r2SCAN with HSE06 band edges run on Ba2Ti4O9F2 (C2/m), Cl-on-O substitution, Wyckoff position 2a (0, 0, 0) (remark: further charges may be stable) finished: emission FWHM at room temperature for hole capture in charge state 0 = 0.62 eV
r2SCAN run on Y2Co2Cu(101) slab (Immm), Cu termination above Y and, on the other side, Y termination above 2 Co finished: averaged surface energy E_surf = 1.54 J m⁻², mean tensile surface stress averaged over in-plane directions = 2.2 N/m
r2SCAN+rVV10 with HSE06 band edges run on Ge2SeS (P21/m), vacant S site finished: zero-phonon line for electron capture in charge state +2 = 1.08 eV, lattice reorganization energy λ (e⁻ capture, initial q = +2) = 0.50 eV, average phonon energy for electron capture in charge state +2 = 10 meV, Huang–Rhys factor S (lower bound, electron capture, q = +2) = 51.4, classical barrier for nonradiative electron capture in the +2 charge state = 0.17 eV, Eem (radiative e⁻ capture, initial charge +2) = 0.58 eV
r2SCAN with HSE06 band edges run on Os2Si3 (Pbcn), Al-on-Si substitution, Wyckoff position 8d at (0.18, 0.06, 0.59) finished: (-/0) defect level above the top of the valence band = 0.00 eV, (-/0) defect level below the bottom of the conduction band = 1.42 eV
r2SCAN+rVV10 with HSE06 band edges run on BiInTeS2 (P21/m), vacant Te site, at the defect's most favorable μ limit (remark: further charges may be stable) finished: formation energy at the VBM for charge state +2 = -0.76 eV, formation energy at the VBM for charge state +1 = 0.37 eV, formation energy at the VBM for charge state 0 = 0.94 eV
DD-RSH-CAM run on Li2O (Fm-3m), Li interstitial finished: (0/+) defect level above the top of the valence band = 8.98 eV, (0/+) defect level below the bottom of the conduction band = 0.14 eV
r2SCAN run on LiDyP4O12(110) slab (C2/c), a half layer of P2O4 termination above O, from the bulk band edges (remark: 4f levels left out) finished: conduction band minimum below the vacuum level = 1.7 eV
HSE06 run on CaSc2TiO6 (R3), vacant Ti site finished: (4-/3-) defect level above the top of the valence band = 2.04 eV, (4-/3-) defect level below the bottom of the conduction band = 3.16 eV
r2SCAN run on YScAu6(010) slab (Pmm2), a half layer of ScAu termination above 2 Au finished: surface energy = 1.1 J m⁻²
r2SCAN run on NaBa4Sb3O12(310) slab (Im-3m), 2 O (out of 3 O) termination above Ba2Sb2O2, from the bulk band edges finished: ionisation energy = 5.4 eV
r2SCAN+rVV10 with HSE06 band edges run on C10Cl8 (P21/c), O-on-Cl substitution, Wyckoff position 4e at (0.25, 0.57, 0.26) finished: (-/0) defect level above the top of the valence band = 1.86 eV, (-/0) defect level below the bottom of the conduction band = 1.05 eV
r2SCAN+rVV10 run on CuSiF6·4H2O(111) slab (P21/c), F termination above 2 H finished: bulk CBM minus lowest unoccupied surface-state energy = 0.46 eV, directionally averaged tensile surface stress = 0.3 N/m
HSE06 run on HfO2 (Pca21), Al-on-Hf substitution adjacent to an Al-on-Hf substitution finished: association energy (EF at midgap, positive = bound) = 0.13 eV, association energy (EF at the CBM, positive = bound) = 0.13 eV
r2SCAN+rVV10 run on luzonite-type In3GaAs4 (P-43m), neutral Ga vacancy, Ga-rich finished: unrelaxed E_form = 3.98 eV
r2SCAN run on BaSi2O5 (C2/c) finished: energy above hull (E_hull) = 0.0 meV atom⁻¹, atomisation energy per atom = 6.37 eV/atom, density ρ = 3.72 g/cm³; vs experiment: BaSi2O5 (orthorhombic, Pnma): density = 3.7 g/cm³ (298 K)
r2SCAN+rVV10 run on PbSe0.257Po0.743 (Fm-3m), random mixed crystal finished: mixing energy = 19.9 meV atom⁻¹, Ω (regular solution model) = 0.209 eV per shared site, density ρ = 9.19 g/cm³, (V − V_Vegard)/V_Vegard = 1.0 %